{"compound": "LaAuSbBi", "space_group": "Pmm2", "system": "uniaxially strained by -3% along [001]", "method": "r2SCAN meta-GGA", "lattice constant a [Å]": 4.611, "lattice constant b [Å]": 4.613, "lattice constant c [Å]": 10.21, "density [g/cm³]": 10.20, "mean distance to the nearest neighbour [Å]": 3.089, "shortest distance from Bi to its first shell of neighbours [Å]": 2.975}
{"compound": "Hf4Co2NiIr", "space_group": "Pmm2", "method": "DFT (PBEsol)", "density of states within about 0.4 eV of the Fermi level [states/eV per atom]": 0.744}